DFT results

Formula	Symmetry	System	lab value	Theory	Remark	Result
BiFe$_{2}$O$_{8}$Sb	Immm, orthorhombic	+0.8% [100] uniaxial strain	-	HSE06	without LO-TO splitting	maximum zone-center phonon frequency (no LO-TO splitting) 741 cm^-1
TaPtGa	P63/mmc	-	-	PET-OMat-S (machine-learned potential)	-	bulk modulus 193 GPa
Au$_{2}$BiCu$_{2}$Sn	I4mm, tetragonal	-	-	LDA	-	DOS near E$_{F}$ (about ±0.2 eV) 0.321 states/eV per atom
CaGa$_{2}$Li$_{2}$Sc	P$\bar{3}$m1, trigonal	+3% equibiaxial strain in (0001)	-	r2SCAN	-	cell length a 4.667 angstrom; lattice parameter c 6.894 angstrom; crystal density 3.043 g/cm3; average nearest-neighbor distance ⟨d$_{NN}$⟩ 2.858 angstrom; shortest Li–neighbor distance in the first coordination shell 2.697 angstrom; longest Li bond length in the first coordination shell 3.356 angstrom
Al$_{2}$Co$_{3}$V	P4/mmm, tetragonal	-	-	HSE06	-	ΔH$_{f}$ -0.4 eV atom⁻¹
CuPd$_{2}$Sn$_{4}$	R$\bar{3}$m, rhombohedral	P = 4 GPa	-	HSE06	-	average volume per atom 20 Å^3/atom
NiRu$_{2}$	I4/mmm, tetragonal	lattice fixed to that of Ru$_{2}$Pt	-	PBEsol	-	calculated VBM–CBM gap 0.0 eV
AgAlCu$_{2}$	P2/m, monoclinic	lattice fixed to that of NiAgCu$_{2}$	-	revTPSS	-	calculated VBM–CBM gap 0.0 eV
As$_{3}$In$_{6}$P$_{2}$Sb	P3m1, trigonal	-	-	PBEsol	-	C44 21.31 GPa; Poisson's ratio (Voigt–Reuss–Hill average) 0.303; Vickers hardness H$_{V}$ from an empirical formula 3.810 GPa; longitudinal wave velocity of the polycrystalline aggregate 4.073 km s⁻¹; aggregate shear-wave velocity V$_{S}$ 2.166 km s⁻¹; Θ$_{D}$ (elastic) 236.6 K
AgCu$_{2}$Ir$_{3}$Sc$_{6}$	Immm, orthorhombic	-	-	LDA	-	DOS near E$_{F}$ (about ±0.4 eV) 0.628 states/eV per atom
SrAg2GaGe	I4mm	-	-	HISS	-	DOS near E$_{F}$ (about ±0.2 eV) 0.314 states/eV per atom
titanium orthosilicate (TiSiO$_{4}$)	I$\bar{4}$m2, tetragonal	-	-	AM05	-	ΔH$_{f}$ -2.8 eV atom⁻¹
CdCu$_{2}$SeSnTe$_{3}$	Cm, monoclinic	+3% [010] uniaxial strain	-	r2SCAN	-	energy difference ΔE with respect to the unstrained lattice 4.545 meV per atom; stress along the uniaxial loading direction (positive for tension) 1.671 GPa
CdCu$_{2}$Se$_{4}$Si	Pmn2$_{1}$, orthorhombic	-	-	PBEsol	without LO-TO splitting	maximum zone-center phonon frequency (no LO-TO splitting) 406 cm^-1
ordered Hg$_{0.8}$Zn$_{0.2}$S	I$\bar{4}$m2, tetragonal	-0.5% [100] uniaxial strain	-	Stillinger-Weber (force field)	-	lowest zone-center optical phonon frequency (negative if imaginary) 35.43 cm^-1
CSiSn	P3m1, trigonal	-	-	r2SCAN	-	DOS near E$_{F}$ (about ±0.2 eV) 0.314 states/eV per atom
Ca$_{2}$S$_{5}$W	C2, monoclinic	-	-	PBEsol	doubtful: two programs disagree under PBEsol	m$_{e}$* 1.53 m_0
ordered Nb$_{0.25}$Ta$_{0.75}$	Immm, orthorhombic	P = 8 GPa	-	PBEsol	-	lowest zone-center optical phonon frequency (negative if imaginary) 107.3 cm^-1
Ru6ZnGaSn4	P6/mmm	-	-	r2SCAN	doubtful	modulus of rigidity (Hill average) 56.48 GPa; E$_{VRH}$ 149.8 GPa; C11 213.0 GPa; C12 124.4 GPa; C13 88.34 GPa; C33 268.7 GPa
AgMg$_{6}$Rh	I4/mmm, tetragonal	-	-	HSE06	-	average volume per atom 19 Å^3/atom
SiV$_{6}$W	Pm$\bar{3}$, cubic	-	-	r2SCAN+SOC	-	DOS near E$_{F}$ (about ±0.2 eV) 0.754 states/eV per atom
TaW	Cmme, orthorhombic	-	-	PBEsol	-	DOS near E$_{F}$ (about ±0.2 eV) 0.676 states/eV per atom; ⟨v$_{F}$⟩ 6.011 10⁵ m/s; modulus of rigidity (Hill average) 100.8 GPa; E$_{VRH}$ 268.1 GPa; Poisson's ratio (Voigt–Reuss–Hill average) 0.329; longitudinal wave velocity of the polycrystalline aggregate 4.653 km s⁻¹
BaPdSb	P$\bar{6}$m2, hexagonal	-	-	r2SCAN+rVV10	-	DOS near E$_{F}$ (about ±0.2 eV) 0.640 states/eV per atom; ⟨v$_{F}$⟩ 4.583 10⁵ m/s
In$_{5}$Sn	Cmmm, orthorhombic	-	-	BEEF-vdW	-	DOS near E$_{F}$ (about ±0.2 eV) 0.514 states/eV per atom
Mg2GaBiO6	R3	-	-	AM05	-	average volume per atom 11 Å^3/atom
Hf$_{4}$PdPt	P4/mmm, tetragonal	+1.2% [001] uniaxial strain	-	r2SCAN	-	cell length a 3.275 angstrom; lattice parameter c 10.82 angstrom; crystal density 14.53 g/cm3; average nearest-neighbor distance ⟨d$_{NN}$⟩ 2.875 angstrom; shortest Pd–neighbor distance in the first coordination shell 2.884 angstrom; longest Pd bond length in the first coordination shell 2.884 angstrom
LaAuOS	P4/nmm	-	-	HSE06	-	calculated minimum vertical band gap 1.329 eV
BaLaZn2Si2	P-3m1	-	-	PBEsol	-	C33 96.80 GPa; C44 38.65 GPa; Poisson's ratio (Voigt–Reuss–Hill average) 0.222; longitudinal wave velocity of the polycrystalline aggregate 4.750 km s⁻¹; aggregate shear-wave velocity V$_{S}$ 2.841 km s⁻¹; Θ$_{D}$ (elastic) 325.8 K
KAlO2	P63/mmc	-	KAlO2 (cubic, Fd-3m): refractive index 1.603 (single crystal, at 589 nm)	PBEsol	-	lowest zone-center optical phonon frequency (negative if imaginary) 94.67 cm^-1; mean high-frequency relative permittivity 3.288; n$_{∞}$ (orientational average) 1.813; birefringence n$_{∥}$ − n$_{⊥}$ relative to the optic axis 0.019
Na2BaS2	P-3m1	-	-	PET-MAD-S 1.6 (machine-learned potential)	-	C44 25.93 GPa; Poisson's ratio (Voigt–Reuss–Hill average) 0.245; longitudinal wave velocity of the polycrystalline aggregate 4.724 km s⁻¹; aggregate shear-wave velocity V$_{S}$ 2.746 km s⁻¹; Θ$_{D}$ (elastic) 302.9 K
Au$_{2}$MgSc	Fm$\bar{3}$m, cubic	-	-	r2SCAN	-	electronic mean free path ℓ at 300 K 7.490 nm
MoS3	P4/ncc	-	-	r2SCAN+D3(BJ)	-	frequency of the highest optical mode at Γ in the computed cell 565.0 cm^-1